DD-r²SCAN predicts that a titanium vacancy (VTi) in rutile titania (space group P42/mnm) (net spin 1 μB at charge -3 and 0 μB at charge -4) (remark: one charge is never the lowest (negative U); depends on the cell's size; such barriers missed their lab check, and real ones can be far lower) has a classical barrier to electron trapping by the defect in charge state -3, from configuration-coordinate curves of 0.44 eV.
DFT (LDA) gives monoclinic (P21/c) HfO2 with La on 6.25% of the cation sites and compensating vacancies on 1.56% of the O sites (clamped to the polar phase's (001) plane at +2% biaxial strain, in its own lowest orientation, one quasi-random Hf30La2O63 cell) (remark: not checked against measurements) a relative energy with respect to the ferroelectric Pca2_1 film of -47.9 meV per formula unit.
r²SCAN molecular dynamics predicts that the recoil ejection of HfF from the surface of bare a-HfO2 modified by 2:1 F-for-O replacement (2.5/nm²) (kick along the outward normal to the group HfF as a whole, which has 2 Hf-O and 2 Hf-F bonds to the surface and whose Hf lies 1.83 Å below the highest atom, 1.19 nm² cell at 0 K, one trajectory after a recoil of 17.18 eV, the departing fragment being the kicked atoms with any ligands that hung on them, less any that have broken away) (remark: a learned potential made the glass) has a retarding force on the leaving fragment at 14.13 fs of 6.79 eV/Å, a retarding force on the leaving fragment at 28.4 fs of 9.36 eV/Å, a retarding force on the leaving fragment at 44.56 fs of 8.44 eV/Å, a retarding force on the leaving fragment at 66.74 fs of 1.47 eV/Å, a retarding force on the leaving fragment at 92.2 fs of 0.56 eV/Å and a retarding force on the leaving fragment at 120.94 fs of -0.03 eV/Å.
r²SCAN+rVV10 predicts that Al2SiO5/GaN(0001) interface with a nearby oxygen vacancy (5.0 Å into the amorphous Al2SiO5 from interface 1, the Ga face, (0001), of GaN against Al2SiO5, total charge 0, reaction: the O vacancy + H2 → 2 H on its cations) (remark: one path at one site in one model; may include a change elsewhere in the stack; not checked against measurements) has an EIS − E(site⁰) − E(H2, gas) of -0.06 eV, an energy at the top of the minimum-energy path relative to the unreacted neutral site and isolated H2 of 1.65 eV and a formation energy of the final state from the neutral site and gas-phase H2 of -0.70 eV.